Calculated properties

compound	space group	case	theory	result
ordered AlSe0.5S0.5	No. 187	biaxially strained by -2.4% in the (0001) plane	PBE+D3(BJ)	lattice constant a 3.549 Å; lattice constant c 16.18 Å; density 3.105 g/cm³; mean distance to the nearest neighbour 2.358 Å; shortest distance from S to its first shell of neighbours 2.311 Å; longest distance from S to its first shell of neighbours 2.311 Å
ordered ZnS0.8Se0.2	No. 119	biaxially strained by +1.2% in the (001) plane	DFT (r2SCAN)	lattice constant a 3.897 Å; lattice constant c 26.79 Å; density 4.361 g/cm³; mean distance to the nearest neighbour 2.356 Å; shortest distance from Se to its first shell of neighbours 2.432 Å; longest distance from Se to its first shell of neighbours 2.432 Å